Simulation summary

We ran r²SCAN+rVV10 on one zirconium atom on an unsupported 1T-HfSe2 monolayer with two selenium vacancies, one on each side, at the closest possible distance (adsorbed state, relaxed) (remark: the spin state depends on the k-mesh) and found that its Hirshfeld spin population of Zr, N↑ − N↓ is 0.62 μ_B and its total magnetic moment is 0.0 μ_B.